## TeSe<sub>2</sub>(10-110) [R-3m, No. 166], Se-terminated, with Se, Te and Se beneath, from the bulk band edges
HSE results
E<sub>vac</sub> − E<sub>VBM</sub>: 5.6 eV

## Pt<sub>3</sub>V<sub>2</sub>S<sub>8</sub>(110) [Pbam, No. 55], Pt-terminated, with S, S and V beneath, from the bulk band edges
r²SCAN results
E<sub>vac</sub> − E<sub>VBM</sub>: 5.5 eV

## AlPO4-31 [R-3], (11-20) surface, ending in O over AlPO, from the bulk band edges
r²SCAN results
E<sub>vac</sub> − E<sub>VBM</sub>: 8.7 eV

## Sc2Mo3O12 [Pbcn], (010) surface, ending in 4 O over Mo and 2 Mo, from the bulk band edges
HSE results
E<sub>vac</sub> − E<sub>VBM</sub>: 10.7 eV

## rhombohedral K2LiAlF6 [R-3m], (01-12) surface, ending in K over F, from the bulk band edges
HSE results
E<sub>vac</sub> − E<sub>VBM</sub>: 8.5 eV

## SrCo(CO3)2 [P-1], (1-11) surface, ending in O over O and SrCoC2O2, from the bulk band edges
HSE results
E<sub>vac</sub> − E<sub>VBM</sub>: 6.4 eV

## PbS [Pnma], (100) surface, ending in S over Pb, from the bulk band edges
r2SCAN+rVV10 results
E<sub>vac</sub> − E<sub>VBM</sub>: 5.1 eV
experimental value: PbS (Fm-3m): ionisation energy 5 eV (photoemission threshold)

## Ag<sub>2</sub>CdSiTe<sub>2</sub>Se<sub>2</sub>(113) [Fmm2, No. 42], Te-terminated, with Si beneath, from the bulk band edges
r2SCAN+rVV10 results
E<sub>vac</sub> − E<sub>VBM</sub>: 5.0 eV

## cubic Hf<sub>3</sub>N<sub>4</sub>(110), terminated by a half-occupied layer of Hf, with HfN beneath, from the bulk band edges
HSE results
E<sub>vac</sub> − E<sub>VBM</sub>: 3.6 eV

## β-Y<sub>2</sub>Si<sub>2</sub>O<sub>7</sub>(110) [C2/m, No. 12], terminated by 2 O, with Y beneath, from the bulk band edges
HSE results
E<sub>vac</sub> − E<sub>VBM</sub>: 7.8 eV

## Ti3Sn5S12 [Pm], (001) surface, ending in S over Sn, from the bulk band edges
HSE results
E<sub>vac</sub> − E<sub>VBM</sub>: 5.6 eV

## Mg<sub>3</sub>MoN<sub>4</sub>(010) [Pmn2<sub>1</sub>, No. 31], Mg<sub>2</sub>N<sub>2</sub>-terminated, with MgMoN beneath, from the bulk band edges
HSE results
E<sub>vac</sub> − E<sub>VBM</sub>: 5.6 eV

## HfSnO<sub>4</sub>(100) [Cmmm, No. 65], O-terminated, with HfSnO<sub>2</sub> beneath, from the bulk band edges
r²SCAN results
E<sub>vac</sub> − E<sub>VBM</sub>: 7.8 eV

## Ca2CrVO7 [Cm], (20-1) surface, ending in O over 2 O, from the bulk band edges
r2SCAN+U results
E<sub>vac</sub> − E<sub>VBM</sub>: 6.0 eV

## SrV<sub>3</sub>O<sub>9</sub>(010) [C222<sub>1</sub>, No. 20], terminated by 2 O, with 2 V beneath, from the bulk band edges
r²SCAN results
E<sub>vac</sub> − E<sub>VBM</sub>: 8.5 eV

## Ba<sub>3</sub>Sb<sub>4</sub>O(010) [P2<sub>1</sub>/c, No. 14], BaSb-terminated, with 2 Sb beneath, from the bulk band edges
r2SCAN+rVV10 results
E<sub>vac</sub> − E<sub>VBM</sub>: 3.4 eV